* Ta2CSe2 in No. 12: rVV10 N(E) within ~0.4 eV of EF 0.239 states/eV per atom
* ZnIn5Te8 in No. 5, Zn_{i}^0, 28-site supercell: PBEsol (remark: doubtful: a reported test of magnetic order or of stability may not show what is said of it) N(E) within ~0.4 eV of EF 0.160 states/eV per atom
* MnFe3Si4 in No. 146, Ge_{Si} (next to 6 Fe, 1 Mn and 6 Si), substitution level 1/16: AM05 N(E) within ~0.4 eV of EF 0.915 states/eV per atom, degree of spin polarisation around EF -5.57 %, net μ_spin per cell 3.427 μB, highest spin magnetic moment among all atomic sites 0.479 μB
* Ba2Al3 in P-1: vdW-DF2 N(E) within ~0.4 eV of EF 0.626 states/eV per atom
* Ni2AgAl3 in No. 156, Ni_{Ag}^0, 24-site supercell: mBEEF N(E) within ~0.4 eV of EF 0.491 states/eV per atom
* ZrNbFe2As2 in Pmn21: r2SCAN N(E) within ~0.4 eV of EF 0.658 states/eV per atom
* Sc5O2 in P-1, neutral Sc vacancy (site 3 of 3), 28-atom cell: LDA N(E) within ~0.4 eV of EF 1.080 states/eV per atom
* CaLa2Ni4Ga2 in C2/m, Co substituting for Ni (4-fold site), 1 in 12: r2SCAN N(E) within ~0.4 eV of EF 0.654 states/eV per atom
* MgLa2Cu3Zn4 in No. 115, La_{Mg}^0, 40-site supercell: HSE06 N(E) within ~0.4 eV of EF 0.586 states/eV per atom
* Ag2GaS3 in No. 9: HSE06 N(E) within ~0.4 eV of EF 0.425 states/eV per atom
* Cr2Co in No. 139, Rh_{Co}, substitution level 1/9: v2-sregTM N(E) within ~0.4 eV of EF 0.925 states/eV per atom
* PtCu5Zn6 in No. 71, V_{Cu}^0 (site 3 of 3), 36-site supercell: PBEsol N(E) within ~0.4 eV of EF 0.281 states/eV per atom
* Sc4InN3 in P63/mmc, neutral Sc-on-In antisite, 48-atom cell: r2SCAN N(E) within ~0.4 eV of EF 0.358 states/eV per atom
* La6IrCoPt2 in R3, Ca substituting for La (site 2 of 2), 1 in 24: SG4 N(E) within ~0.4 eV of EF 0.745 states/eV per atom
* Sc2IrPd3Si4 in No. 115, V_{Si}^0 (site 2 of 3), 40-site supercell: r2SCAN+SOC N(E) within ~0.4 eV of EF 0.428 states/eV per atom
* YSc2Zn in P4/mmm, Ni substituting for Zn, 1 in 8: SG4 N(E) within ~0.4 eV of EF 1.304 states/eV per atom
* Zr2PdAu in No. 123, V_{Au}^0, 32-site supercell: MVS N(E) within ~0.4 eV of EF 1.017 states/eV per atom
* Ta3WSe8 in No. 8: rVV10 N(E) within ~0.4 eV of EF 0.501 states/eV per atom, GH 27.64 GPa, Hill-averaged Young's modulus 69.63 GPa, isotropic Poisson ratio (VRH) 0.260
* Nb5BGe3 in No. 193: PBEsol N(E) within ~0.4 eV of EF 0.481 states/eV per atom
* D022 NbPd3 in No. 139, Sc_{Pd} (site 1 of 2), substitution level 1/27: optPBE-vdW N(E) within ~0.4 eV of EF 0.581 states/eV per atom
* TaNi2Al3 in No. 123: LDA N(E) within ~0.4 eV of EF 0.404 states/eV per atom
* La3P2 in No. 166, V_{La}^0 (3-fold site), 35-site supercell: r2SCAN N(E) within ~0.4 eV of EF 0.800 states/eV per atom
* Ti5Co3 in No. 193, V_{Ti}^0 (8-fold site), 32-site supercell: r2SCAN+rVV10 N(E) within ~0.4 eV of EF 1.021 states/eV per atom
* InMnTiS3 in No. 63: r2SCAN (remark: not the ground state) N(E) within ~0.4 eV of EF 0.413 states/eV per atom, degree of spin polarisation around EF -45.78 %, highest spin magnetic moment among all atomic sites 3.540 μB
* V2AlC MAX phase in No. 194, Si_{V}, substitution level 1/16: HSE06 N(E) within ~0.4 eV of EF 0.385 states/eV per atom
* Al4Hf2ZrC6 in No. 160, V_{C}^0 (site 3 of 6), 52-site supercell: HSE06 N(E) within ~0.4 eV of EF 0.116 states/eV per atom
* Fe4Co3Ni in No. 47, V_{Co}^0 (8-fold site), 32-site supercell: BEEF-vdW N(E) within ~0.4 eV of EF 0.912 states/eV per atom, degree of spin polarisation around EF -69.98 %, net μ_spin per cell 64.89 μB, highest spin magnetic moment among all atomic sites 2.759 μB
* W2Mo2GeSi7 in No. 8, V_{W}^0 (next to 2 Ge and 8 Si), 36-site supercell: HSE06 N(E) within ~0.4 eV of EF 0.088 states/eV per atom
* Ni5Al2In in No. 65: PBEsol N(E) within ~0.4 eV of EF 0.459 states/eV per atom, enthalpy of mixing ΔH_mix from the Cmmm end members Ni5Al3 and Ni5In3 36.71 meV atom⁻¹
* Ba3Sr2Pd in No. 71: HSE12s N(E) within ~0.4 eV of EF 0.924 states/eV per atom
* Ti3Sn in No. 221: HSE12 N(E) within ~0.4 eV of EF 0.745 states/eV per atom
* Hf5Ti2C3N4 in No. 160, Zr_{Hf} (site 5 of 5), 20% Zr doping: rev-vdW-DF2 N(E) within ~0.4 eV of EF 0.281 states/eV per atom